Pd₃TaTeSe₇ in Pm
functional: rVV10
mean distance from the Pd site to its 6 nearest neighbours: 2.629 Å